Calculated properties

F_O defect in a-In-Zn-O (In/Zn = 2/1), EF = EC, with ½F2 and ½O2 as reference states | DD-PBE0 (remark: a learned potential made the glass; not checked against measurements; only 8 of 16 sites gave a value; the sites that gave a value needn't be typical; some sites trap no further electrons; some of its traps are shallow in r2SCAN, and may ionise in a larger cell) | SD of E_form over sites (charge state -1) 0.59 eV
Ru(acac)2(CO) adsorbed on Ru(10-11), acac: acetylacetonate | rev-vdW-DF2 (remark: some starts fell apart, so it may be short-lived) | minimum Ru-Ru bond length between adsorbate and surface 2.47 angstrom | smallest bond length between C of the adsorbate and Ru of the surface 2.00 angstrom | smallest bond length between O of the adsorbate and Ru of the surface 2.14 angstrom | smallest bond length between H of the adsorbate and Ru of the surface 1.96 angstrom | maximum C-C bond length within the adsorbate 1.51 angstrom | longest ruthenium-oxygen bond length in the adsorbate 2.20 angstrom
[AuCl2(OH)(H2O)] dissolved in water, singlet, square-planar structure | B3LYP-D4/C-PCM with no outer waters | bond length r(O-H) at the H bearing the most positive charge 0.977 angstrom | ZPE correction 108.2 kJ mol⁻¹ | coordination number of Au 4
alpha-quartz SiO2 [P3221], C on O's site next to interstitial Li, charge -1, C1 symmetry | HSE06 at r2SCAN's lattice | mean C–Si distance (defect C to 3 Si neighbours) 1.760 angstrom
amorphous mixed oxide of indium, gallium and zinc in the atomic proportions 2:1:1, In atom (bonded to 6 O; 2.71 Å from the defect) at interstitial H (charge -1; as H on metal; nearest metals In at 1.8 Å, Ga at 2.6 Å, Zn at 2.7 Å, Zn at 2.7 Å and In at 2.7 Å) | r2SCAN (remark: not checked against measurements; a learned potential made the glass; usually not the lowest form at this charge; includes a lasting rearrangement of the glass; without the cell's charged background, about 0.2 eV higher per unit of positive charge; with the core hole its sign may differ) | In 1s XPS binding energy shift (initial-state approximation) referenced to the mean of all In sites in the defect-free film -0.48 eV | initial-state In 1s core-level shift (CLS) from the same atom's binding energy in the pristine structure -0.11 eV
one Sn atom on free-standing monolayer 1H-TaS2 with one Ta vacancy | r2SCAN+rVV10 on rev-vdW-DF2 geometries (remark: this method missed its lab check; noisy, as this method makes the sheet falsely magnetic) | binding strength at the deepest site, measured from the isolated atom (positive if bound) 5.75 eV | saddle-point energy for passing through, measured from the free-atom limit -4.52 eV | energy at the most stable site relative to an adatom on the pristine sheet -2.21 eV | energy at the top of the pass-through path measured from the adatom state on the pristine monolayer -0.99 eV
amorphous mixed oxide of indium, gallium and zinc in the atomic proportions 4:2:3, O atom (bonded to 2 In and 2 Zn; 3.00 Å from the defect) at interstitial H (charge -1; as H on metal; nearest metals In at 1.7 Å, In at 2.1 Å, Zn at 2.9 Å, Ga at 3.0 Å and In at 3.1 Å) | HSE06 on r2SCAN geometries (remark: such values missed their lab check; a learned potential made the glass; usually not the lowest form at this charge) | nuclear quadrupole coupling constant C_Q of ¹⁷O 2.36 MHz
beta-Ga2O3 [C2/m], B on Ga's site, tetrahedral Ga site, neutral, B relaxed off the site, 1e20 defects/cm³ | PBEsol (partly with r2SCAN force constants) + T-matrix and Boltzmann transport (remark: the same calculation in r2SCAN missed its lab check) | mean phonon-defect scattering rate τ⁻¹ at 1.5 THz from the force-constant perturbation VK alone 2.2 ns⁻¹ | mean phonon-defect scattering rate τ⁻¹ at 2 THz from the force-constant perturbation VK alone 8.8 ns⁻¹ | mean phonon-defect scattering rate τ⁻¹ at 3 THz from the force-constant perturbation VK alone 53 ns⁻¹ | mean phonon-defect scattering rate τ⁻¹ at 4 THz from the force-constant perturbation VK alone 61 ns⁻¹ | mean phonon-defect scattering rate τ⁻¹ at 6 THz from the force-constant perturbation VK alone 89 ns⁻¹
Al2SiO5 in the amorphous state, reaction Si-O + HF → Si-F + H-O of one molecule with one Si-O bond, at one 1.57 Å bond picked for a low transition state, with the attacked Si bonded to 4 O, and the leaving O to 1 Si and 1 Al at an angle of 121° to the bond, before the molecule comes | r2SCAN+rVV10 (remark: a learned potential made the glass) | Bader atomic charge Q of the attacked silicon centre 3.24 e | QTAIM charge of the leaving O atom -1.62 e
4H-SiC, Tc(Si) defect, at a hexagonal (h) Si lattice site, total spin moment 1 μB in the 0 charge state and 0 μB in the -1 charge state | HSE06 (remark: such energies were too low in their lab check) | vertical luminescence energy for conduction-band electron capture, initial defect charge 0 0.49 eV | vertical excitation energy from the defect level to the CBM, initial charge state -1 0.96 eV | vertical emission energy for radiative capture of a hole by the defect in charge state -1 2.18 eV | vertical optical transition energy for hole ionization at q = 0 2.65 eV
4-atom Ir cluster on the bare NiAl(110) surface, adsorption only, no surface reaction | RPBE (remark: the same calculation in r2SCAN+rVV10 missed its lab check; a larger cell may hold a lower, longer shape; rests on an intact structure that is metastable against reacting with the surface) | energy of the heaped or upright form less the flat-lying form 0.97 eV
gas-phase Hf(O)H fragmenting into HfO and atomic hydrogen | B2GP-PLYP-D3(BJ)//ωB97X-D3(BJ) (remark: not checked against measurements) | bond dissociation energy (BDE) at 0 K 2.12 eV
the 180° domain wall on (010) in polar orthorhombic (Pca21) Zr0.929Si0.071O2, with the tetragonal pattern reversed and the polar layers in register, which is locally Pbca, one random arrangement of 168 sites | PBEsol on r2SCAN+rVV10 geometries (remark: not checked against measurements) | EDW 27 mJ/m²
aqueous-phase ligand exchange between [Ge(H3SiO4)(OH)3] and H4SiO4 yielding [Ge(H3SiO4)2(OH)2] + H2O, ligand, in any protonation state: silicate | ωB97M-V/SMD//B3LYP-D4 with 12 explicit outer waters (remark: not checked against measurements, and ωB97M-V/SMD's mean absolute error on binding constants is 1.8 log units) | logarithmic equilibrium constant log K at 25 °C -1.4 | ΔrG⦵(25 °C) 7.8 kJ mol⁻¹
B substituting for Si at the Σ9 (221)[1-10] symmetric tilt grain boundary in fluorite CoSi2, solute coverage of one atom per 1.27 nm² | PBEsol (remark: not checked against measurements) | free-surface minus interface segregation energy per solute atom (Rice-Wang, negative = embrittling), with the solute at its as-cleaved surface site 0.77 eV
the gas-phase abstraction RhCl(CO)2 + H → Rh(CO)2 + HCl | CCSD(T)//ωB97X-D3(BJ) (remark: the same calculation in ωB97M-V missed its lab check on transition metals' reaction enthalpies) | molar reaction enthalpy ΔrH at T = 298 K -54.2 kJ mol⁻¹
nonpolar orthorhombic Pbcn polymorph of HfO2 at an Ti cation fraction of 9.38%, zero pressure, one Hf29Ti3O64 SQS | HSE06 on r2SCAN+rVV10 geometries (remark: not checked against measurements) | highest occupied level relative to that of the polar Pca2_1 phase, aligned at the anions -0.37 eV | lowest unoccupied level relative to that of the polar Pca21 phase, aligned at the anions 0.24 eV
a-SiCN:H (21 at.% H, Si46N32C26H28), reaction Si-H + NH3 → Si-NH2 + H2 of one molecule with one Si-H bond, cleavage of one 1.49 Å bond chosen for a low-lying transition state, between an attacked Si bonded to 1 H and 3 C and a leaving H bonded to 1 Si | PBE0-D3(BJ) on r2SCAN+rVV10 geometries (remark: the same calculation in r2SCAN+rVV10 missed its lab check on reaction energies; the glass is a bond-switching model; this glass's gap and easiest reactions may be those of defects) | overall reaction energy from the separated molecule and glass to the reacted glass and gaseous by-product (negative if exothermic) -0.53 eV
second transition state in the aqueous cleavage of the Si-Si bond of Si(OH)3-SiH3 (a cluster model of silicon) by F⁻, 4 further explicit waters, etchant at 1 mol/L, associative path; at this point: Si-Si breaks | B3LYP-D4/C-PCM | length of the Si–Si bond to the leaving group 3.165 angstrom | imag. freq. (abs. value) 135 cm^-1
H3PO4-assisted Si(NH2)(OH)2-NH2 + H2O reaction (aqueous Si–N cleavage, silicon nitride cluster model), 3 additional explicit H₂O, etchant at 1 mol L⁻¹, associative reaction path | LC-ωPBE-D3(BJ)/SMD//B3LYP-D4 (remark: this method missed its lab check; the change with temperature is unreliable; ωB97M-V's Si-N barriers are far below those from measured etch rates) | log10 of the reaction rate per bond in 1/s from the Eyring equation at 80 °C with 1 M etchant 7.6 | log10 of the reaction rate per bond in 1/s from the Eyring equation at 160 °C with 1 M etchant 8.7
isolated neutral Kr–Sr atom pair, lowest-energy state found, with respect to the isolated atoms | scalar-relativistic Hartree-Fock (remark: not checked against measurements) | pair interaction energy at an interatomic distance of 0.7 Å 693.1 eV | pair interaction energy at an interatomic distance of 0.8 Å 439.3 eV | pair interaction energy at an interatomic distance of 0.9 Å 294.1 eV | pair interaction energy at an interatomic distance of 1 Å 202.2 eV | pair interaction energy at an interatomic distance of 1.1 Å 141.0 eV | pair interaction energy at an interatomic distance of 1.2 Å 100.6 eV
aqueous half-reaction [Pt(OH)2(H2O)4]²⁺ + 2 e⁻ ⇌ [Pt(OH)2(H2O)2] + 2 H2O | ωB97M-V/C-PCM//B3LYP-D4 with no outer waters and a literature proton hydration energy (remark: the same calculation in ωB97M-V/SMD missed its lab check) | E° vs SHE 1.56 V
aqueous reaction with reactants CH3C(O)OOH and Si(SiH3)2(OSiH3)2 and products CH3COOH and Si(SiH3)(OSiH3)3, 1 mol dm⁻³ in pure water, undissociated forms, no explicit solvent | ωB97M-V/SMD//B3LYP-D4 (remark: checked against only a few measurements) | ΔG_rxn at 25 °C -552.8 kJ mol⁻¹ | ΔE_elec of reaction -561.0 kJ mol⁻¹
initially bare Pt(111), after adsorbing 11.2 O per nm², 0.80 nm² cell | r2SCAN+rVV10 (remark: a rebuilt layer, which a real surface needn't reach; from a provisional projection; r2SCAN+rVV10's magnetism here may be an artefact) | mean Pt–Pt back-bond ICOHP before modification (intact bonds, lifted surface Pt bonded to 4 added O) -1.17 eV | modified-surface mean ICOHP for the intact backbonds to Pt at a lifted surface Pt atom that binds 4 of the introduced O atoms -0.12 eV